Computed values

vdW-DF-cx predicts that a 2D sheet of TiS2 (180°-twisted bilayer, S-on-Ti stacking) has a work function Φ of 5.87 eV. DFT (LDA) gives a 2D sheet of Al2ZnS4 (2L, θ = 0°, S aligned over a deeper S atom) (remark: doubtful) a work function Φ of 3.44 eV.